First-principles data

a-InGaZnO4 cooled at a rate of 3 × 10¹² K/s, O atom (bonded to 4 In; 3.68 Å from the defect) at interstitial H (charge -1; as H on metal; nearest metals Zn at 1.6 Å, Zn at 1.7 Å, Ga at 2.7 Å, In at 2.9 Å and In at 3.3 Å)
functional: LAK on r²SCAN geometries
remark: such values missed their lab check; a learned potential made the glass; usually not the lowest form at this charge
¹⁷O NMR quadrupolar coupling parameter C_Q: 2.66 MHz

amorphous In-Ga-Zn-O (In:Ga:Zn = 4:2:3), O atom (bonded to 1 Ga and 2 Zn; 3.98 Å from the defect) at interstitial H (charge -1; as a hydroxyl; nearest metals Zn at 2.5 Å, Zn at 2.5 Å, In at 2.6 Å, In at 2.9 Å and In at 3.0 Å)
functional: r2SCAN
remark: such values missed their lab check; a learned potential made the glass; it may ionize in a larger cell; metals trap two of the electrons, and in HSE06 such forms are almost never as stable as charge +1
¹⁷O NMR quadrupolar coupling parameter C_Q: 4.89 MHz
EFG tensor asymmetry: 0.73

amorphous ternary oxide containing indium and zinc in a mole ratio of 1 to 1, O atom (bonded to 2 In and 1 Zn; 3.76 Å from the defect) at interstitial H (charge +1; as a hydroxyl; nearest metals In at 2.3 Å, Zn at 2.5 Å, In at 2.6 Å, In at 2.6 Å and In at 2.9 Å)
functional: LAK on r²SCAN geometries
remark: such values missed their lab check; a learned potential made the glass; the sign means little, as η is near 1
¹⁷O NMR quadrupolar coupling parameter C_Q: -3.65 MHz

amorphous In-Ga-Zn-O (In:Ga:Zn = 1:1:2), O atom (bonded to 1 In, 1 Ga and 2 Zn; 2.81 Å from the defect) at an O vacancy holding two H (charge +2; as one H on metal and a hydroxyl; the missing O was bonded to 3 In and 1 Zn; nearest metals Zn at 1.9 Å, In at 2.0 Å, In at 2.3 Å, In at 2.9 Å and Zn at 3.7 Å)
functional: HSE06 on r²SCAN geometries
remark: such values missed their lab check; a learned potential made the glass
¹⁷O NMR quadrupolar coupling parameter C_Q: -2.46 MHz

amorphous In-Ga-Zn-O (In:Ga:Zn = 1:2:1), O atom (bonded to 1 In, 2 Ga and 1 Zn at 1.84 to 2.30 Å), defect-free, melt-quenched sample 1
functional: r²SCAN with semicore states
remark: such values missed their lab check; a learned potential made the glass; the sign means little, as η is near 1
¹⁷O NMR quadrupolar coupling parameter C_Q: 3.70 MHz

amorphous ternary oxide containing gallium and zinc in a mole ratio of 1 to 5, O atom (bonded to 1 Ga and 2 Zn; to 1 Ga and 3 Zn without the defect; 3.82 Å from the defect) at interstitial H (charge +1; as a hydroxyl; nearest metals Zn at 2.3 Å, Zn at 2.4 Å, Zn at 2.5 Å, Zn at 2.7 Å and Zn at 2.7 Å)
functional: r2SCAN
remark: such values missed their lab check; a learned potential made the glass; includes a lasting rearrangement of the glass
¹⁷O NMR quadrupolar coupling parameter C_Q: 4.67 MHz
EFG tensor asymmetry: 0.80

amorphous In-Ga-Zn-O (In:Ga:Zn = 2:3:1), O atom (neighbours Ga at 1.86 Å (which has 4 O), Ga at 2.04 Å (4 O), Zn at 2.13 Å (4 O), In at 2.20 Å (6 O); 2.71 Å from the defect) at an O vacancy holding two H (charge 0; as two H on metals; the missing O was bonded to 1 In and 2 Ga; nearest metals Ga at 1.8 Å, In at 2.1 Å, Ga at 2.5 Å, Zn at 3.3 Å and Ga at 3.4 Å)
functional: HSE06 on r²SCAN geometries
remark: such values missed their lab check; a learned potential made the glass
¹⁷O NMR quadrupolar coupling parameter C_Q: -2.88 MHz
EFG tensor asymmetry: 0.45

amorphous In-Ga-Zn oxide (In:Ga:Zn = 1:3:6), O atom (bonded to 1 In, 1 Ga and 2 Zn; 3.65 Å from the defect) at an O vacancy (charge 0; the missing O was bonded to 2 Ga and 1 Zn; nearest metals Ga at 1.3 Å, Ga at 1.3 Å, Zn at 3.0 Å, Zn at 3.0 Å and Zn at 3.5 Å)
functional: r2SCAN
remark: such values missed their lab check; a learned potential made the glass; includes a lasting rearrangement of the glass; the sign means little, as η is near 1
¹⁷O NMR quadrupolar coupling parameter C_Q: 2.20 MHz
EFG tensor asymmetry: 0.99

amorphous ternary oxide containing indium and zinc in a mole ratio of 1 to 3, O atom (bonded to 2 In and 1 Zn at 2.00 to 2.12 Å), defect-free, melt-quenched sample 3
functional: LAK on r²SCAN geometries
remark: such values missed their lab check; a learned potential made the glass
¹⁷O NMR quadrupolar coupling parameter C_Q: 3.74 MHz

amorphous In-Ga oxide (In:Ga = 3:1), O atom (bonded to 2 In and 1 Ga; 3.09 Å from the defect) at interstitial H (charge -1; as a hydroxyl; nearest metals In at 2.6 Å, In at 2.7 Å, In at 2.8 Å, In at 2.9 Å and In at 3.1 Å)
functional: r2SCAN
remark: such values missed their lab check; a learned potential made the glass; it may ionize in a larger cell; metals trap two of the electrons, and in HSE06 such forms are almost never as stable as charge +1
¹⁷O NMR quadrupolar coupling parameter C_Q: 4.56 MHz
EFG tensor asymmetry: 0.22

amorphous In-Ga-Zn oxide (In:Ga:Zn = 3:1:1), O atom (bonded to 3 In and 1 Ga at 1.81 to 2.29 Å), defect-free, quenched sample 2
functional: HSE06 on r²SCAN geometries
remark: such values missed their lab check; a learned potential made the glass
¹⁷O NMR quadrupolar coupling parameter C_Q: -3.28 MHz

amorphous ternary oxide containing indium and gallium in a mole ratio of 1 to 1, O atom (bonded to 1 In and 2 Ga at 1.84 to 2.19 Å), defect-free, melt-quenched sample 3
functional: LAK on r²SCAN geometries
remark: such values missed their lab check; a learned potential made the glass
¹⁷O NMR quadrupolar coupling parameter C_Q: 4.65 MHz

amorphous ternary oxide containing gallium and zinc in a mole ratio of 2 to 1, O atom (bonded to 2 Ga and 1 Zn; 2.96 Å from the defect) at an O vacancy holding one H (charge -1; as H on metal; the missing O was bonded to 3 Ga; nearest metals Ga at 1.9 Å, Ga at 1.9 Å, Ga at 2.3 Å, Zn at 3.2 Å and Ga at 3.3 Å)
functional: r2SCAN
remark: such values missed their lab check; a learned potential made the glass; metals trap two of the electrons, and in HSE06 such forms are almost never as stable as charge +1
¹⁷O NMR quadrupolar coupling parameter C_Q: 5.98 MHz
EFG tensor asymmetry: 0.62

non-crystalline In2O3, O atom (bonded to 4 In at 2.13 to 2.35 Å) (the lower in coupling of 2 such), defect-free, melt-quenched sample 1
functional: r2SCAN
remark: such values missed their lab check; a learned potential made the glass
¹⁷O NMR quadrupolar coupling parameter C_Q: -2.12 MHz
EFG tensor asymmetry: 0.62

amorphous In-Ga-Zn-O (In:Ga:Zn = 1:1:4), O atom (bonded to 2 In, 1 Ga and 1 Zn; 2.98 Å from the defect) at an O vacancy holding one H (charge +1; as H on metal; the missing O was bonded to 1 In and 3 Zn; nearest metals Zn at 1.9 Å, Zn at 1.9 Å, Zn at 1.9 Å, In at 2.4 Å and Zn at 3.4 Å)
functional: HSE06 on r²SCAN geometries
remark: such values missed their lab check; a learned potential made the glass
¹⁷O NMR quadrupolar coupling parameter C_Q: 2.25 MHz